DFT results

DFT (r2SCAN) run on alpha-GaN, complex formed by the N self-interstitial and Al replacing Ga (Nᵢ–Al_Ga), charge +2, C1 symmetry, local vibrational mode: the highest of 8, mainly a stretch of N-N finished: share of the mode's kinetic energy (on the defect's N) = 0.52, share of the mode's kinetic energy (on an N 1.18 Å from the defect's N) = 0.47, angle of the motion from the c axis (for the defect's N) = 29 degrees